DFT results

At the DFT-r2SCAN level, YbCuGe in No. 194 shows an unscreened Drude plasma energy of 3.15 eV, a lowest bare plasma energy over all polarisations of 2.13 eV, a lowest plasmon frequency of 15.38 eV, a −Re(ε)/Im(ε) at a wavelength of 633 nm of 0.63, a total solar absorptance of an opaque surface of 40 % and a luminous transmittance T_lum for a 10 nm thin film of 33 %. According to DFT-r2SCAN, Ca2AgZn16 in No. 160 has an unscreened Drude plasma energy of 4.81 eV, a lowest bare plasma energy over all polarisations of 4.54 eV, a lowest plasmon frequency of 11.55 eV, a −Re(ε)/Im(ε) at a wavelength of 633 nm of 0.47, a total solar absorptance of an opaque surface of 26 % and a luminous transmittance T_lum for a 10 nm thin film of 16 %.